Compound & Symmetry & System & Theory & Work function Φ [eV] \\
\hline
Al$_2$RhTa(110) slab & P4/mmm & 8.3 Å film & r²SCAN+SOC & 4.43 \\